Simulation summary

When an O atom (bonded to 2 Ga and 1 Zn; 3.45 Å from the defect) at an O vacancy (charge +2; the missing O was bonded to 1 In, 1 Ga and 2 Zn; nearest metals Ga at 2.5 Å, In at 2.6 Å, Zn at 2.6 Å, Zn at 3.4 Å and Ga at 3.5 Å) in amorphous In-Ga-Zn-O (In:Ga:Zn = 1:2:1) is calculated with DFT-r2SCAN (remark: not checked against measurements; a learned potential made the glass; without the cell's charged background, about 0.2 eV higher per unit of positive charge; with the core hole its sign may differ), the initial-state O 1s core-level shift (CLS) from the mean O binding energy in the defect-free film is 0.35 eV and the ΔEB(O 1s, initial state) with respect to the same site in the defect-free cell is 0.67 eV.
When an O atom (bonded to 1 In, 1 Ga and 1 Zn; to 3 In and 1 Zn without the defect; 2.58 Å from the defect) at an O vacancy (charge +2; the missing O was bonded to 2 In and 1 Ga; nearest metals Ga at 1.3 Å, In at 2.4 Å, In at 2.5 Å, Zn at 2.9 Å and In at 3.3 Å) in amorphous In-Ga-Zn-O (In:Ga:Zn = 10:1:1) is calculated with DFT-r2SCAN (remark: not checked against measurements; a learned potential made the glass; includes a lasting rearrangement of the glass; without the cell's charged background, about 0.2 eV higher per unit of positive charge; with the core hole its sign may differ), the initial-state O 1s core-level shift (CLS) from the mean O binding energy in the defect-free film is -0.29 eV and the ΔEB(O 1s, initial state) with respect to the same site in the defect-free cell is -0.02 eV.
When an O atom (neighbours In at 2.15 Å (which has 5 O), In at 2.16 Å (6 O), In at 2.18 Å (6 O), In at 2.42 Å (5 O); 2.75 Å from the defect) at an O vacancy (charge 0; the missing O was bonded to 4 In; nearest metals In at 1.8 Å, In at 1.9 Å, In at 2.2 Å, In at 2.9 Å and In at 3.5 Å) in amorphous-phase In2O3 is calculated with DFT-r2SCAN (remark: not checked against measurements; a learned potential made the glass; it may ionize in a larger cell; with the core hole its sign may differ), the initial-state O 1s core-level shift (CLS) from the mean O binding energy in the defect-free film is 0.26 eV and the ΔEB(O 1s, initial state) with respect to the same site in the defect-free cell is 0.22 eV.
When an O atom (bonded to 1 In and 2 Ga; 2.67 Å from the defect) at an O vacancy (charge 0; the missing O was bonded to 2 In and 1 Ga; nearest metals Ga at 1.5 Å, In at 1.7 Å, In at 2.5 Å, Ga at 2.8 Å and Zn at 3.1 Å) in amorphous In-Ga-Zn-O (In:Ga:Zn = 2:3:1) is calculated with DFT-r2SCAN (remark: not checked against measurements; a learned potential made the glass; with the core hole its sign may differ), the initial-state O 1s core-level shift (CLS) from the mean O binding energy in the defect-free film is 0.40 eV and the ΔEB(O 1s, initial state) with respect to the same site in the defect-free cell is -0.10 eV.
When an O atom (bonded to 3 In and 1 Zn; 3.39 Å from the defect) at an O vacancy with one H 3.3 Å away (charge -1; as H on metal; the missing O was bonded to 3 In and 1 Zn; the metals nearest to the vacant site are In at 1.7 Å, In at 2.1 Å, In at 2.5 Å, In at 2.7 Å and Zn at 3.7 Å) in amorphous In-Ga-Zn-O (In:Ga:Zn = 3:1:2) is calculated with DFT-r2SCAN (remark: not checked against measurements; a learned potential made the glass; it may ionize in a larger cell; metals trap two of the electrons, and in HSE06 such forms are almost never as stable as charge +1; without the cell's charged background, about 0.2 eV higher per unit of positive charge; with the core hole its sign may differ), the initial-state O 1s core-level shift (CLS) from the mean O binding energy in the defect-free film is -0.49 eV and the ΔEB(O 1s, initial state) with respect to the same site in the defect-free cell is 0.15 eV.
We ran DFT-r2SCAN on an O atom (bonded to 3 Ga; 3.88 Å from the defect) at an O vacancy (charge +2; the missing O was bonded to 3 Ga; nearest metals Ga at 2.3 Å, Ga at 2.3 Å, Ga at 2.9 Å, Ga at 3.0 Å and Zn at 3.3 Å) in amorphous Ga-Zn-O with Ga:Zn = 5:1 (remark: not checked against measurements; a learned potential made the glass; includes a lasting rearrangement of the glass; without the cell's charged background, about 0.2 eV higher per unit of positive charge; with the core hole its sign may differ) and found that its initial-state O 1s core-level shift (CLS) from the mean O binding energy in the defect-free film is 0.25 eV and its ΔEB(O 1s, initial state) with respect to the same site in the defect-free cell is 0.08 eV.
We ran DFT-r2SCAN on an O atom (bonded to 2 In and 2 Zn; 3.15 Å from the defect) at two interstitial H from a split H2 (charge 0; as one H on metal and a hydroxyl; the metals nearest to either H are Zn at 1.7 Å, Zn at 1.8 Å, Ga at 2.3 Å, Zn at 2.5 Å and In at 2.7 Å) in amorphous In-Ga-Zn-O (In:Ga:Zn = 1:3:6) (remark: not checked against measurements; a learned potential made the glass; with the core hole its sign may differ) and found that its initial-state O 1s core-level shift (CLS) from the mean O binding energy in the defect-free film is -0.21 eV and its ΔEB(O 1s, initial state) with respect to the same site in the defect-free cell is 0.15 eV.
When an O atom (bonded to 3 In; 2.78 Å from the defect) at an O vacancy holding two H (charge 0; as two H on metals; the missing O was bonded to 4 In; nearest metals In at 2.1 Å, In at 2.2 Å, In at 2.3 Å, In at 2.4 Å and Ga at 3.2 Å) in amorphous In-Ga-Zn oxide (In:Ga:Zn = 4:1:1) is calculated with DFT-r2SCAN (remark: not checked against measurements; a learned potential made the glass; with the core hole its sign may differ), the initial-state O 1s core-level shift (CLS) from the mean O binding energy in the defect-free film is -0.41 eV and the ΔEB(O 1s, initial state) with respect to the same site in the defect-free cell is 0.28 eV.
We ran DFT-r2SCAN on an O atom (neighbours Ga at 1.84 Å (which has 4 O), In at 2.14 Å (5 O), In at 2.15 Å (6 O)) in amorphous In-Ga-O with In:Ga = 2:1 (pristine, quenched model 6) (remark: not checked against measurements; a learned potential made the glass) and found that its initial-state O 1s core-level shift (CLS) from the mean O binding energy in the defect-free film is -0.14 eV.
When an O atom (bonded to 2 In and 1 Ga; 2.67 Å from the defect) at interstitial H (charge -1; as H on metal; nearest metals Ga at 1.6 Å, In at 1.9 Å, Ga at 2.9 Å, Ga at 3.3 Å and In at 3.6 Å) in amorphous In-Ga-O with In:Ga = 1:2 is calculated with DFT-r2SCAN (remark: not checked against measurements; a learned potential made the glass; usually not the lowest form at this charge; without the cell's charged background, about 0.2 eV higher per unit of positive charge; with the core hole its sign may differ), the initial-state O 1s core-level shift (CLS) from the mean O binding energy in the defect-free film is -0.60 eV and the ΔEB(O 1s, initial state) with respect to the same site in the defect-free cell is -0.14 eV.
When an O atom (of a hydroxyl; neighbours Zn at 2.04 Å (which has 5 O), Ga at 2.10 Å (5 O), Zn at 2.15 Å (5 O); H at 0.973 Å; 0.97 Å from the defect) at interstitial H (charge -1; as a hydroxyl; nearest metals Zn at 2.5 Å, Ga at 2.5 Å, Zn at 2.6 Å, Ga at 2.7 Å and Zn at 2.8 Å) in amorphous In-Ga-Zn-O (In:Ga:Zn = 1:1:2) is calculated with DFT-r2SCAN (remark: not checked against measurements; a learned potential made the glass; metals trap two of the electrons, and in HSE06 such forms are almost never as stable as charge +1; includes a lasting rearrangement of the glass; without the cell's charged background, about 0.2 eV higher per unit of positive charge; with the core hole its sign may differ), the initial-state O 1s core-level shift (CLS) from the mean O binding energy in the defect-free film is -0.12 eV and the ΔEB(O 1s, initial state) with respect to the same site in the defect-free cell is 0.27 eV.
We ran DFT-r2SCAN on an O atom (bonded to 2 In, 1 Ga and 1 Zn; 3.15 Å from the defect) at an O vacancy holding one H (charge -1; as H on metal; the missing O was bonded to 1 In, 2 Ga and 1 Zn; nearest metals Ga at 1.8 Å, In at 1.9 Å, Ga at 2.3 Å, Zn at 2.3 Å and Ga at 3.5 Å) in amorphous In-Ga-Zn-O (In:Ga:Zn = 3:2:1) (remark: not checked against measurements; a learned potential made the glass; metals trap two of the electrons, and in HSE06 such forms are almost never as stable as charge +1; without the cell's charged background, about 0.2 eV higher per unit of positive charge; with the core hole its sign may differ) and found that its initial-state O 1s core-level shift (CLS) from the mean O binding energy in the defect-free film is -0.14 eV and its ΔEB(O 1s, initial state) with respect to the same site in the defect-free cell is -0.07 eV.